DFT results

DFT (r2SCAN) run on a-InGaZnO₄, O atom (bonded to 1 In, 1 Ga and 2 Zn; 2.58 Å from the defect) at an O vacancy holding two H (charge 0; as two H on metals; the missing O was bonded to 3 In and 1 Zn; nearest metals Zn at 1.9 Å, In at 2.2 Å, In at 2.2 Å, In at 2.3 Å and Zn at 3.0 Å) (remark: not checked against measurements; a learned potential made the glass; with the core hole its sign may differ) finished: initial-state ΔBE(O 1s) vs. the O mean in the defect-free film = -0.19 eV, ΔEB(O 1s, initial state) with respect to the same site in the defect-free cell = 0.06 eV